Within r²SCAN, the C11b MoSi2(110)/C11b MoSi2(110) interface containing 11.3 × 10¹⁴ C atoms/cm² (layers listed bottom to top, close-packed directions aligned) (remark: an idealized interface; a lower structure may exist) is found to have an average Bader charge of C atoms in the interlayer of -1.17 e, a minimum C-Si distance of 1.84 Å and a minimum C-Mo distance of 2.18 Å. Within r²SCAN, the W/C/W sandwich with bcc (110) leads and an C coverage of 7 atoms/nm² (layers listed bottom to top, close-packed directions aligned) (remark: an idealized interface) is found to have an average Bader charge of C atoms in the interlayer of -1.66 e and a minimum C-W distance of 2.05 Å. Within r²SCAN, the C54 TiSi2(001) / 6.8 C atoms per nm² / C54 TiSi2(001) junction (listed from the bottom up, close-packed rows parallel, with a the shortest axis and c the longest) (remark: an idealized interface; a lower structure may exist) is found to have an average Bader charge of C atoms in the interlayer of -2.64 e, a minimum C-Si distance of 1.81 Å and a minimum C-Ti distance of 2.11 Å.